Relaxed structures from a DFT study of Ag at the coincidence interface of Mo(110) with Ta-terminated WC-type TaN(0001)

They can include metastable forms and reference structures, such as a clean host or a free molecule. Learned potentials proposed many of the starting structures, and made any amorphous part.

A periodic cell (AgMo89N42Ta56), relaxed in r2SCAN with the first 43 atoms held:
188
Lattice="0 7.7175 0 -13.6428 0 0 -0.8689 -1.413 24.5561" pbc="T T T"
Mo -1.758 2.197 0.004
N -2.921 0.584 20.647
N -0.978 2.755 20.648
N -3.889 3.339 20.65
N -1.952 5.534 20.647
N -7.773 -1.166 20.66
N -10.701 -0.664 20.681
N -13.643 -0.034 20.654
N -5.828 1.098 20.654
N -8.746 1.564 20.668
N -11.68 2.104 20.679
N -6.8 3.826 20.656
N -9.723 4.302 20.677
N -12.662 4.89 20.669
N -4.857 6.083 20.653
Ta -3.247 -0.994 22.13
Ta -6.16 -0.54 22.134
Ta -9.056 -0.163 22.14
Ta -11.999 0.39 22.127
Ta -1.297 1.133 22.113
Ta -4.219 1.757 22.135
Ta -7.124 2.152 22.134
Ta -10.029 2.562 22.143
Ta -12.984 3.204 22.12
Ta -2.275 3.939 22.121
Ta -5.192 4.478 22.135
Ta -8.088 4.849 22.136
Ta -11.01 5.319 22.138
Ta -13.963 6.031 22.116
Mo -5.319 0.777 24.472
Mo -13.533 0.854 24.507
Mo -8.064 0.914 24.455
Mo -10.793 0.975 24.521
Mo -3.522 3.332 24.538
Mo -14.448 3.413 24.513
Mo -6.231 3.389 24.458
Mo -11.696 3.512 24.545
Mo -8.98 3.528 24.464
Mo -4.416 5.9 24.501
Mo -12.614 6.034 24.532
Mo -7.147 6.01 24.453
Mo -1.721 5.962 24.546
Mo -9.89 6.125 24.488
Mo -8.1 1.015 2.145
Mo -5.384 0.988 2.138
Mo -6.29 3.569 2.131
Mo -7.196 6.154 2.137
Mo -13.558 0.99 2.216
Mo -10.834 1.02 2.184
Mo -2.655 0.97 2.18
Mo -3.57 3.547 2.166
Mo -11.748 3.588 2.2
Mo -9.008 3.592 2.161
Mo -0.825 3.552 2.204
Mo -12.655 6.148 2.217
Mo -4.478 6.125 2.153
Mo -1.739 6.117 2.188
Mo -9.919 6.167 2.17
Mo -12.648 2.29 4.413
Mo -9.914 2.3 4.399
Mo -7.202 2.296 4.383
Mo -4.478 2.278 4.383
Mo -1.752 2.284 4.401
Mo -13.563 4.863 4.413
Mo -10.822 4.868 4.407
Mo -8.102 4.869 4.386
Mo -5.389 4.857 4.38
Mo -2.658 4.85 4.399
Mo -11.734 7.438 4.413
Mo -9.01 7.445 4.398
Mo -6.295 7.436 4.382
Mo -3.57 7.422 4.388
Mo -0.837 7.434 4.41
Mo -13.563 1.014 6.624
Mo -10.823 1.02 6.635
Mo -8.104 1.01 6.645
Mo -5.386 1 6.629
Mo -2.651 1 6.632
Mo -11.735 3.587 6.64
Mo -6.292 3.571 6.634
Mo -3.572 3.579 6.617
Mo -0.828 3.578 6.62
Mo -7.197 6.149 6.638
Mo -4.48 6.147 6.622
Mo -12.643 6.16 6.63
Mo -9.911 6.156 6.641
Mo -1.743 6.157 6.627
Mo -9.022 3.589 6.657
Mo -3.559 -0.299 8.838
Mo -11.708 -0.201 8.804
Mo -4.477 2.266 8.848
Mo -1.748 2.296 8.809
Mo -13.579 4.872 8.821
Mo -2.651 4.85 8.823
Mo -9.003 -0.26 8.886
Mo -6.292 -0.294 8.875
Mo -0.803 -0.281 8.863
Mo -12.653 2.323 8.855
Mo -9.906 2.326 8.892
Mo -7.195 2.29 8.888
Mo -5.386 4.847 8.858
Mo -10.844 4.92 8.895
Mo -8.096 4.867 8.886
Mo -2.665 0.984 11.044
Mo -3.578 3.497 11.02
Mo -5.37 0.902 11.088
Mo -8.096 1.018 11.132
Mo -10.858 1.09 11.095
Mo -13.587 1.154 11.058
Mo -6.271 3.501 11.116
Mo -9.021 3.617 11.125
Mo -0.826 3.644 11.075
Mo -11.718 3.674 11.063
Mo -7.179 6.106 11.124
Mo -4.475 6.052 11.058
Mo -9.871 6.236 11.099
Mo -1.829 6.159 11.092
Ag -12.636 6.276 11.099
Ta -9.064 -0.138 13.448
Ta -11.007 5.315 13.429
Ta -6.166 -0.499 13.456
Ta -12.004 0.369 13.467
Ta -1.287 1.058 13.477
Ta -4.222 1.758 13.459
Ta -7.133 2.194 13.458
Ta -10.034 2.568 13.452
Ta -12.981 3.15 13.474
Ta -2.274 3.894 13.476
Ta -5.194 4.503 13.455
Ta -8.099 4.881 13.456
Ta -13.966 5.958 13.475
Ta -3.255 6.702 13.473
N -10.695 -0.663 14.915
N -13.644 -0.068 14.931
N -2.926 0.57 14.946
N -5.831 1.109 14.94
N -8.747 1.576 14.931
N -11.674 2.088 14.917
N -0.977 2.724 14.937
N -3.894 3.337 14.942
N -6.802 3.84 14.938
N -9.726 4.311 14.918
N -12.658 4.853 14.918
N -1.948 5.515 14.945
N -4.862 6.086 14.942
N -7.774 6.565 14.934
Ta -9.084 -0.068 16.349
Ta -12.008 0.471 16.349
Ta -10.058 2.678 16.348
Ta -11.034 5.43 16.342
Ta -6.164 -0.57 16.353
Ta -1.292 1.072 16.355
Ta -4.217 1.652 16.355
Ta -7.137 2.171 16.353
Ta -12.983 3.24 16.352
Ta -2.268 3.844 16.357
Ta -5.191 4.403 16.354
Ta -8.111 4.909 16.351
Ta -13.957 6.013 16.351
Ta -3.242 6.61 16.358
N -10.707 -0.627 17.794
N -13.632 -0.046 17.794
N -2.915 0.545 17.796
N -5.836 1.082 17.797
N -8.758 1.591 17.797
N -11.681 2.135 17.796
N -0.965 2.727 17.795
N -3.89 3.303 17.797
N -6.809 3.825 17.797
N -9.734 4.339 17.796
N -12.656 4.902 17.793
N -1.939 5.497 17.796
N -4.863 6.054 17.797
N -7.784 6.565 17.797
Ta -3.241 -1.103 19.238
Ta -6.162 -0.573 19.24
Ta -9.084 -0.072 19.243
Ta -12.008 0.48 19.241
Ta -1.291 1.083 19.235
Ta -4.216 1.653 19.238
Ta -7.136 2.166 19.24
Ta -10.059 2.677 19.244
Ta -12.982 3.252 19.239
Ta -2.267 3.852 19.236
Ta -5.189 4.402 19.239
Ta -8.11 4.904 19.241
Ta -11.034 5.433 19.242
Ta -13.958 6.027 19.237

A periodic cell (AgMo89N42Ta56), relaxed in r2SCAN with the first 43 atoms held:
188
Lattice="0 7.7175 0 -13.6428 0 0 -0.8689 -1.413 24.5561" pbc="T T T"
Mo -1.758 2.197 0.004
N -2.921 0.584 20.647
N -0.978 2.755 20.648
N -3.889 3.339 20.65
N -1.952 5.534 20.647
N -7.773 -1.166 20.66
N -10.701 -0.664 20.681
N -13.643 -0.034 20.654
N -5.828 1.098 20.654
N -8.746 1.564 20.668
N -11.68 2.104 20.679
N -6.8 3.826 20.656
N -9.723 4.302 20.677
N -12.662 4.89 20.669
N -4.857 6.083 20.653
Ta -3.247 -0.994 22.13
Ta -6.16 -0.54 22.134
Ta -9.056 -0.163 22.14
Ta -11.999 0.39 22.127
Ta -1.297 1.133 22.113
Ta -4.219 1.757 22.135
Ta -7.124 2.152 22.134
Ta -10.029 2.562 22.143
Ta -12.984 3.204 22.12
Ta -2.275 3.939 22.121
Ta -5.192 4.478 22.135
Ta -8.088 4.849 22.136
Ta -11.01 5.319 22.138
Ta -13.963 6.031 22.116
Mo -5.319 0.777 24.472
Mo -13.533 0.854 24.507
Mo -8.064 0.914 24.455
Mo -10.793 0.975 24.521
Mo -3.522 3.332 24.538
Mo -14.448 3.413 24.513
Mo -6.231 3.389 24.458
Mo -11.696 3.512 24.545
Mo -8.98 3.528 24.464
Mo -4.416 5.9 24.501
Mo -12.614 6.034 24.532
Mo -7.147 6.01 24.453
Mo -1.721 5.962 24.546
Mo -9.89 6.125 24.488
Mo -8.099 1.006 2.147
Mo -5.382 0.976 2.137
Mo -6.288 3.561 2.134
Mo -7.192 6.144 2.135
Mo -13.558 0.98 2.217
Mo -10.833 1.011 2.181
Mo -2.655 0.961 2.177
Mo -3.567 3.537 2.169
Mo -0.823 3.54 2.201
Mo -11.744 3.575 2.201
Mo -9.005 3.583 2.158
Mo -12.651 6.136 2.216
Mo -4.476 6.115 2.152
Mo -1.737 6.107 2.189
Mo -9.916 6.156 2.17
Mo -12.642 2.271 4.412
Mo -9.911 2.279 4.4
Mo -7.192 2.274 4.38
Mo -4.475 2.261 4.382
Mo -1.744 2.263 4.407
Mo -13.561 4.843 4.409
Mo -10.819 4.848 4.409
Mo -5.383 4.84 4.383
Mo -2.655 4.831 4.396
Mo -8.1 4.851 4.391
Mo -11.729 7.415 4.411
Mo -9.003 7.427 4.391
Mo -6.292 7.418 4.381
Mo -3.564 7.401 4.389
Mo -0.837 7.412 4.404
Mo -13.55 0.977 6.62
Mo -10.819 0.986 6.641
Mo -5.378 0.967 6.629
Mo -2.654 0.978 6.618
Mo -6.285 3.544 6.634
Mo -3.565 3.548 6.621
Mo -11.726 3.56 6.632
Mo -8.996 3.552 6.637
Mo -0.822 3.555 6.627
Mo -12.646 6.131 6.625
Mo -9.907 6.135 6.636
Mo -7.191 6.123 6.641
Mo -4.471 6.115 6.625
Mo -1.73 6.116 6.634
Mo -8.108 0.984 6.653
Mo -3.554 -0.344 8.844
Mo -0.829 -0.31 8.812
Mo -4.468 2.235 8.849
Mo -1.733 2.247 8.815
Mo -12.659 2.259 8.827
Mo -2.638 4.811 8.832
Mo -10.79 4.902 8.805
Mo -11.73 -0.29 8.862
Mo -8.988 -0.292 8.892
Mo -6.281 -0.326 8.878
Mo -9.924 2.303 8.898
Mo -7.181 2.25 8.881
Mo -13.528 4.832 8.872
Mo -8.088 4.839 8.887
Mo -5.378 4.81 8.863
Mo -2.662 0.905 11.023
Mo -3.564 3.452 11.036
Mo -5.354 0.868 11.099
Mo -13.54 1.041 11.059
Mo -10.792 1.047 11.073
Mo -8.095 0.968 11.126
Mo -6.257 3.463 11.116
Mo -0.901 3.544 11.102
Mo -8.947 3.588 11.11
Ag -11.708 3.653 11.098
Mo -4.459 6.001 11.063
Mo -7.173 6.086 11.128
Mo -1.741 6.105 11.071
Mo -9.941 6.169 11.108
Mo -12.659 6.257 11.06
Ta -10.044 2.59 13.433
Ta -8.105 4.872 13.45
Ta -6.174 -0.508 13.456
Ta -9.071 -0.146 13.451
Ta -12.003 0.395 13.465
Ta -1.304 1.116 13.474
Ta -4.229 1.77 13.455
Ta -7.14 2.18 13.456
Ta -12.996 3.195 13.474
Ta -2.288 3.932 13.48
Ta -5.202 4.505 13.455
Ta -11.034 5.346 13.469
Ta -13.963 5.998 13.484
Ta -3.259 6.721 13.465
N -10.705 -0.654 14.919
N -13.646 -0.042 14.931
N -2.928 0.589 14.941
N -5.837 1.113 14.937
N -8.759 1.582 14.922
N -11.689 2.103 14.915
N -0.979 2.753 14.942
N -3.898 3.346 14.944
N -6.808 3.839 14.935
N -9.726 4.32 14.92
N -12.673 4.89 14.932
N -1.959 5.532 14.948
N -4.866 6.093 14.941
N -7.781 6.567 14.932
Ta -9.089 -0.06 16.349
Ta -10.065 2.686 16.345
Ta -8.115 4.914 16.349
Ta -6.168 -0.564 16.352
Ta -12.014 0.486 16.351
Ta -1.297 1.088 16.355
Ta -4.222 1.66 16.354
Ta -7.142 2.175 16.35
Ta -12.987 3.255 16.352
Ta -2.272 3.857 16.359
Ta -5.196 4.409 16.353
Ta -11.038 5.439 16.351
Ta -13.964 6.031 16.357
Ta -3.248 6.621 16.355
N -10.71 -0.619 17.798
N -13.637 -0.035 17.796
N -2.919 0.552 17.796
N -5.839 1.087 17.796
N -8.762 1.596 17.796
N -11.685 2.143 17.796
N -0.967 2.736 17.797
N -3.893 3.309 17.797
N -6.813 3.828 17.796
N -9.736 4.343 17.796
N -12.661 4.91 17.797
N -1.944 5.506 17.797
N -4.866 6.059 17.796
N -7.787 6.569 17.796
Ta -3.244 -1.099 19.237
Ta -6.164 -0.571 19.239
Ta -9.086 -0.069 19.243
Ta -12.009 0.485 19.241
Ta -1.294 1.087 19.235
Ta -4.218 1.656 19.238
Ta -7.137 2.168 19.239
Ta -10.06 2.68 19.244
Ta -12.984 3.257 19.24
Ta -2.269 3.856 19.236
Ta -5.191 4.404 19.239
Ta -8.111 4.906 19.241
Ta -11.035 5.437 19.245
Ta -13.961 6.032 19.238

A periodic cell (AgMo89N42Ta56), relaxed in r2SCAN with the first 43 atoms held:
188
Lattice="0 7.7175 0 -13.6428 0 0 -0.8689 -1.413 24.5561" pbc="T T T"
Mo -1.758 2.197 0.004
N -2.921 0.584 20.647
N -0.978 2.755 20.648
N -3.889 3.339 20.65
N -1.952 5.534 20.647
N -7.773 -1.166 20.66
N -10.701 -0.664 20.681
N -13.643 -0.034 20.654
N -5.828 1.098 20.654
N -8.746 1.564 20.668
N -11.68 2.104 20.679
N -6.8 3.826 20.656
N -9.723 4.302 20.677
N -12.662 4.89 20.669
N -4.857 6.083 20.653
Ta -3.247 -0.994 22.13
Ta -6.16 -0.54 22.134
Ta -9.056 -0.163 22.14
Ta -11.999 0.39 22.127
Ta -1.297 1.133 22.113
Ta -4.219 1.757 22.135
Ta -7.124 2.152 22.134
Ta -10.029 2.562 22.143
Ta -12.984 3.204 22.12
Ta -2.275 3.939 22.121
Ta -5.192 4.478 22.135
Ta -8.088 4.849 22.136
Ta -11.01 5.319 22.138
Ta -13.963 6.031 22.116
Mo -5.319 0.777 24.472
Mo -13.533 0.854 24.507
Mo -8.064 0.914 24.455
Mo -10.793 0.975 24.521
Mo -3.522 3.332 24.538
Mo -14.448 3.413 24.513
Mo -6.231 3.389 24.458
Mo -11.696 3.512 24.545
Mo -8.98 3.528 24.464
Mo -4.416 5.9 24.501
Mo -12.614 6.034 24.532
Mo -7.147 6.01 24.453
Mo -1.721 5.962 24.546
Mo -9.89 6.125 24.488
Mo -8.101 1.001 2.147
Mo -5.386 0.973 2.138
Mo -6.29 3.557 2.135
Mo -7.198 6.14 2.134
Mo -13.564 0.975 2.216
Mo -10.837 1.003 2.184
Mo -2.66 0.955 2.181
Mo -3.571 3.531 2.166
Mo -0.829 3.535 2.204
Mo -11.749 3.569 2.199
Mo -9.008 3.578 2.158
Mo -12.66 6.131 2.216
Mo -4.48 6.109 2.152
Mo -1.744 6.103 2.189
Mo -9.921 6.15 2.17
Mo -12.653 2.261 4.412
Mo -9.92 2.27 4.4
Mo -7.205 2.267 4.383
Mo -4.484 2.251 4.386
Mo -1.755 2.254 4.408
Mo -13.566 4.832 4.407
Mo -10.829 4.839 4.405
Mo -8.107 4.84 4.388
Mo -5.394 4.828 4.38
Mo -2.664 4.823 4.401
Mo -11.739 7.408 4.408
Mo -9.013 7.414 4.396
Mo -6.297 7.405 4.385
Mo -3.573 7.394 4.393
Mo -0.841 7.403 4.411
Mo -13.568 0.96 6.633
Mo -10.831 0.972 6.64
Mo -8.111 0.97 6.639
Mo -5.398 0.964 6.63
Mo -2.667 0.957 6.622
Mo -11.739 3.539 6.633
Mo -9.017 3.548 6.641
Mo -6.289 3.53 6.647
Mo -3.576 3.531 6.627
Mo -0.838 3.536 6.619
Mo -12.659 6.117 6.641
Mo -9.924 6.12 6.641
Mo -7.203 6.11 6.643
Mo -4.485 6.099 6.621
Mo -1.748 6.104 6.621
Mo -3.601 -0.395 8.799
Mo -1.735 2.24 8.83
Mo -12.657 2.265 8.838
Mo -13.565 4.816 8.816
Mo -2.647 4.79 8.841
Mo -11.742 -0.306 8.852
Mo -9.01 -0.31 8.889
Mo -6.302 -0.343 8.874
Mo -0.867 -0.321 8.861
Mo -4.46 2.193 8.873
Mo -9.916 2.265 8.877
Mo -7.206 2.251 8.879
Mo -10.826 4.844 8.87
Mo -8.106 4.826 8.892
Mo -5.393 4.792 8.874
Mo -3.595 3.448 11.034
Mo -11.73 3.617 11.046
Mo -1.722 5.947 11.045
Mo -12.643 6.121 11.05
Ag -2.683 0.823 11.15
Mo -13.492 0.933 11.084
Mo -5.431 0.874 11.07
Mo -8.1 0.989 11.131
Mo -10.825 1.066 11.078
Mo -6.265 3.481 11.114
Mo -0.857 3.452 11.088
Mo -9.011 3.599 11.125
Mo -4.438 6.02 11.076
Mo -7.182 6.077 11.127
Mo -9.923 6.207 11.108
Ta -4.237 1.777 13.435
Ta -10.035 2.585 13.449
Ta -6.165 -0.507 13.451
Ta -9.059 -0.129 13.455
Ta -11.988 0.383 13.467
Ta -1.273 1.138 13.476
Ta -7.132 2.189 13.461
Ta -12.98 3.185 13.476
Ta -2.281 3.946 13.477
Ta -5.204 4.504 13.459
Ta -8.095 4.885 13.456
Ta -11.011 5.324 13.45
Ta -13.969 6.024 13.468
Ta -3.245 6.706 13.474
N -10.7 -0.656 14.916
N -13.641 -0.03 14.928
N -2.926 0.59 14.941
N -5.831 1.116 14.931
N -8.747 1.58 14.928
N -11.678 2.108 14.916
N -0.977 2.756 14.939
N -3.896 3.348 14.936
N -6.803 3.844 14.939
N -9.725 4.317 14.921
N -12.658 4.889 14.92
N -4.86 6.097 14.938
N -7.774 6.569 14.933
N -1.95 5.538 14.95
Ta -4.215 1.662 16.346
Ta -10.058 2.686 16.35
Ta -11.034 5.44 16.348
Ta -6.163 -0.562 16.351
Ta -9.084 -0.062 16.351
Ta -12.007 0.487 16.352
Ta -1.293 1.089 16.351
Ta -7.136 2.177 16.353
Ta -12.982 3.259 16.353
Ta -2.268 3.858 16.357
Ta -5.19 4.411 16.354
Ta -8.111 4.915 16.352
Ta -13.958 6.034 16.352
Ta -3.242 6.625 16.355
N -10.707 -0.619 17.797
N -13.634 -0.033 17.794
N -2.916 0.555 17.793
N -5.834 1.088 17.794
N -8.758 1.596 17.797
N -11.682 2.144 17.796
N -0.965 2.738 17.794
N -3.889 3.309 17.794
N -6.809 3.829 17.797
N -9.733 4.344 17.797
N -12.658 4.912 17.795
N -1.94 5.509 17.795
N -4.862 6.061 17.795
N -7.783 6.57 17.797
Ta -3.242 -1.098 19.236
Ta -6.162 -0.57 19.238
Ta -9.084 -0.069 19.243
Ta -12.008 0.485 19.241
Ta -1.292 1.088 19.234
Ta -4.216 1.657 19.236
Ta -7.135 2.168 19.24
Ta -10.059 2.68 19.245
Ta -12.983 3.258 19.239
Ta -2.267 3.857 19.235
Ta -5.189 4.405 19.238
Ta -8.11 4.907 19.241
Ta -11.034 5.437 19.244
Ta -13.959 6.033 19.236

A periodic cell (AgMo89N42Ta56), relaxed in r2SCAN with the first 43 atoms held:
188
Lattice="0 7.7175 0 -13.6428 0 0 -0.8689 -1.413 24.5561" pbc="T T T"
Mo -1.758 2.197 0.004
N -2.921 0.584 20.647
N -0.978 2.755 20.648
N -3.889 3.339 20.65
N -1.952 5.534 20.647
N -7.773 -1.166 20.66
N -10.701 -0.664 20.681
N -13.643 -0.034 20.654
N -5.828 1.098 20.654
N -8.746 1.564 20.668
N -11.68 2.104 20.679
N -6.8 3.826 20.656
N -9.723 4.302 20.677
N -12.662 4.89 20.669
N -4.857 6.083 20.653
Ta -3.247 -0.994 22.13
Ta -6.16 -0.54 22.134
Ta -9.056 -0.163 22.14
Ta -11.999 0.39 22.127
Ta -1.297 1.133 22.113
Ta -4.219 1.757 22.135
Ta -7.124 2.152 22.134
Ta -10.029 2.562 22.143
Ta -12.984 3.204 22.12
Ta -2.275 3.939 22.121
Ta -5.192 4.478 22.135
Ta -8.088 4.849 22.136
Ta -11.01 5.319 22.138
Ta -13.963 6.031 22.116
Mo -5.319 0.777 24.472
Mo -13.533 0.854 24.507
Mo -8.064 0.914 24.455
Mo -10.793 0.975 24.521
Mo -3.522 3.332 24.538
Mo -14.448 3.413 24.513
Mo -6.231 3.389 24.458
Mo -11.696 3.512 24.545
Mo -8.98 3.528 24.464
Mo -4.416 5.9 24.501
Mo -12.614 6.034 24.532
Mo -7.147 6.01 24.453
Mo -1.721 5.962 24.546
Mo -9.89 6.125 24.488
Mo -8.104 1.026 2.148
Mo -5.386 0.998 2.139
Mo -6.292 3.581 2.132
Mo -4.481 6.136 2.15
Mo -7.198 6.162 2.134
Mo -13.563 1.002 2.218
Mo -10.837 1.032 2.184
Mo -2.658 0.981 2.178
Mo -11.749 3.597 2.202
Mo -9.01 3.602 2.158
Mo -3.571 3.556 2.167
Mo -0.826 3.562 2.203
Mo -1.741 6.128 2.19
Mo -12.659 6.16 2.216
Mo -9.923 6.176 2.173
Mo -12.653 2.313 4.414
Mo -9.921 2.319 4.406
Mo -7.207 2.314 4.384
Mo -4.485 2.3 4.381
Mo -1.754 2.306 4.407
Mo -13.569 4.884 4.413
Mo -10.825 4.89 4.406
Mo -8.112 4.891 4.388
Mo -5.393 4.875 4.381
Mo -2.667 4.873 4.394
Mo -3.574 7.442 4.39
Mo -11.737 7.459 4.411
Mo -9.013 7.464 4.394
Mo -6.301 7.454 4.38
Mo -0.84 7.456 4.413
Mo -13.562 1.044 6.627
Mo -10.829 1.043 6.642
Mo -8.112 1.039 6.641
Mo -5.395 1.032 6.627
Mo -2.665 1.044 6.624
Mo -11.74 3.623 6.632
Mo -6.301 3.605 6.634
Mo -3.57 3.603 6.629
Mo -0.841 3.616 6.624
Mo -12.652 6.188 6.637
Mo -7.207 6.178 6.637
Mo -4.489 6.181 6.618
Mo -1.751 6.181 6.618
Mo -9.019 3.615 6.65
Mo -9.936 6.195 6.659
Mo -3.573 -0.26 8.833
Mo -0.857 -0.235 8.813
Mo -4.483 2.314 8.841
Mo -12.628 2.412 8.803
Mo -13.578 4.935 8.843
Mo -2.668 4.904 8.812
Mo -6.303 -0.254 8.869
Mo -11.766 -0.18 8.888
Mo -9.014 -0.231 8.889
Mo -7.208 2.323 8.886
Mo -1.722 2.326 8.856
Mo -9.919 2.359 8.883
Mo -10.828 4.944 8.89
Mo -8.112 4.909 8.895
Mo -5.4 4.881 8.853
Mo -3.587 3.583 11.028
Mo -4.492 6.1 11.035
Mo -8.103 1.039 11.13
Mo -5.388 0.951 11.083
Mo -2.756 1.05 11.069
Ag -13.568 1.176 11.1
Mo -10.794 1.162 11.085
Mo -6.286 3.535 11.107
Mo -11.778 3.721 11.08
Mo -9.023 3.67 11.133
Mo -0.877 3.772 11.064
Mo -7.193 6.145 11.126
Mo -12.644 6.29 11.055
Mo -9.948 6.268 11.122
Mo -1.749 6.256 11.08
Ta -11.968 0.333 13.428
Ta -10.023 2.574 13.448
Ta -6.157 -0.497 13.457
Ta -9.057 -0.131 13.456
Ta -1.294 1.008 13.474
Ta -4.22 1.741 13.467
Ta -7.127 2.207 13.458
Ta -12.972 3.119 13.468
Ta -2.254 3.834 13.475
Ta -5.185 4.496 13.457
Ta -8.091 4.896 13.459
Ta -10.997 5.29 13.453
Ta -13.955 5.911 13.483
Ta -3.241 6.662 13.474
N -10.692 -0.674 14.913
N -13.628 -0.11 14.922
N -2.916 0.553 14.945
N -5.826 1.103 14.941
N -8.739 1.572 14.933
N -11.661 2.076 14.911
N -0.972 2.694 14.932
N -3.891 3.319 14.945
N -6.795 3.837 14.94
N -9.712 4.304 14.928
N -12.643 4.836 14.916
N -1.948 5.486 14.942
N -4.857 6.077 14.944
N -7.768 6.565 14.938
Ta -12.003 0.46 16.34
Ta -1.283 1.052 16.349
Ta -10.052 2.669 16.349
Ta -12.977 3.223 16.348
Ta -11.027 5.42 16.348
Ta -6.158 -0.576 16.355
Ta -9.079 -0.074 16.352
Ta -4.211 1.64 16.357
Ta -7.131 2.166 16.354
Ta -2.262 3.827 16.355
Ta -5.185 4.394 16.355
Ta -8.104 4.905 16.354
Ta -13.953 5.996 16.353
Ta -3.238 6.597 16.358
N -10.704 -0.632 17.794
N -13.627 -0.056 17.79
N -2.91 0.535 17.795
N -5.832 1.077 17.798
N -8.754 1.586 17.799
N -11.678 2.125 17.792
N -0.961 2.715 17.792
N -3.885 3.295 17.796
N -6.805 3.82 17.799
N -9.729 4.332 17.798
N -12.652 4.891 17.793
N -1.936 5.486 17.795
N -4.859 6.048 17.798
N -7.78 6.561 17.799
Ta -3.239 -1.107 19.238
Ta -6.16 -0.576 19.24
Ta -9.083 -0.074 19.243
Ta -12.006 0.476 19.239
Ta -1.289 1.077 19.233
Ta -4.213 1.649 19.239
Ta -7.134 2.163 19.241
Ta -10.057 2.673 19.244
Ta -12.98 3.247 19.238
Ta -2.265 3.847 19.235
Ta -5.187 4.398 19.24
Ta -8.108 4.901 19.242
Ta -11.032 5.429 19.243
Ta -13.956 6.021 19.236
